First-principles data

When the (010) surface plane of orthorhombic ZnCdO₂ (Cmc2₁, #36) (12.6 Å film) is calculated with MACE-MPA-0 (machine-learned potential), the specific surface energy is 0.90 J m-2. When the (010) surface plane of monoclinic CdCu₂GeSSe₃ (Cm, #8) (8.0 Å film) is calculated with PET-OMat-S (machine-learned potential), the specific surface energy is 0.41 J m-2. We ran MEAM (force field) on the (112̄0) surface plane of trigonal Ni₃CoFe₂ (P3̄m1, #164) (7.4 Å film) and found that its specific surface energy is 2.11 J m-2. When the (101) surface plane of tetragonal Ga₁₀NiLa₂ (I4/mmm, #139) (4.2 Å film) is calculated with r2SCAN meta-GGA, the specific surface energy is 1.01 J m-2. We ran HISS on the (111) surface plane of cubic Rh₃Pu (Pm3̄m, #221) (6.8 Å film) (remark: doubtful: it includes the strain energy of another functional's geometry) and found that its specific surface energy is 0.72 J m-2. We ran r2SCAN meta-GGA on the (110) surface of La3AgO6 (P2/m) (9.5 Å film) and found that its specific surface energy is 0.76 J m-2. We ran r²SCAN+rVV10 on the (110) surface plane of tetragonal Pd₅MnMg₄ (P4/mmm, #123) (8.5 Å film) (remark: not the ground state) and found that its specific surface energy is 1.51 J m-2. When the (10-10) surface of La2RuCo3 (P63/mmc) (13.3 Å film) is calculated with PET-OMat-S (machine-learned potential), the specific surface energy is 0.73 J m-2. We ran r2SCAN meta-GGA on the (112̄0) surface plane of rhombohedral La₂PAs (R3̄m, #166) (8.5 Å film) and found that its specific surface energy is 1.19 J m-2. We ran PET-OMat-S (machine-learned potential) on the (001) surface of Ti2MoGe2Si4 (C222) (13.1 Å film) and found that its specific surface energy is 1.74 J m-2. We ran HISS on the (11-20) surface of In2Ga2P3As (P3m1) (10.1 Å film) (remark: doubtful: it includes the strain energy of another functional's geometry) and found that its specific surface energy is 0.59 J m-2. When the (110) surface plane of tetragonal AgAu₈ (I4/mmm, #139) (12.2 Å film) is calculated with r2SCAN meta-GGA, the specific surface energy is 1.02 J m-2. When the (100) surface plane of monoclinic Mg₂B (C2/m, #12) (10.8 Å film) is calculated with PET-OMAD-S (machine-learned potential), the specific surface energy is 1.14 J m-2. We ran r2SCAN meta-GGA on the (001) surface of ZrTi2Nb6 (C2/m) (14.0 Å film) and found that its specific surface energy is 2.16 J m-2. We ran PET-MAD-S 1.6 (machine-learned potential) on the (010) surface plane of monoclinic Al₂In₃N₃P₂ (Cm, #8) (5.4 Å film) and found that its specific surface energy is 1.05 J m-2. We ran PET-MAD-S 1.6 (machine-learned potential) on the (112̄0) surface plane of hexagonal GaInHf₄N₂ (P6̄m2, #187) (4.8 Å film) and found that its specific surface energy is 1.93 J m-2. We ran Stillinger-Weber (force field) on the (100) surface plane of monoclinic Cd₆SSe₄Te (C2, #5) (12.9 Å film) and found that its specific surface energy is 0.76 J m-2. We ran DFT-LDA on the (112̄0) surface plane of rhombohedral Sn₂Pb₂MgS₅ (R3m, #160) (6.0 Å film) (remark: doubtful: it includes the strain energy of another functional's geometry) and found that its specific surface energy is 0.71 J m-2. We ran EAM (force field) on the (100) surface plane of tetragonal Au₄Ti (I4/m, #87) (6.5 Å film) and found that its specific surface energy is 1.18 J m-2. When the (010) surface plane of monoclinic HgCdSe₂ (Cm, #8) (10.8 Å film) is calculated with mBEEF (remark: doubtful: it includes the strain energy of another functional's geometry), the specific surface energy is 0.22 J m-2. When the (110) surface of RbK4F5 (C2/m) (10.8 Å film) is calculated with HISS (remark: doubtful: it includes the strain energy of another functional's geometry), the specific surface energy is 0.46 J m-2. When the (001) surface plane of pyroxene ZnCaGe₂O₆ (10.5 Å film) is calculated with PET-OMat-S (machine-learned potential), the specific surface energy is 0.72 J m-2. When the (112̄0) surface plane of trigonal Al₃NbTi₂ (P3̄m1, #164) (4.5 Å film) is calculated with GGA-PBEsol, the specific surface energy is 1.75 J m-2. When the (100) surface plane of tetragonal In₂CuAgS₄ (I4̄2m, #121) (5.6 Å film) is calculated with vdW-DF3-opt2 (remark: doubtful: it includes the strain energy of another functional's geometry), the specific surface energy is 0.67 J m-2.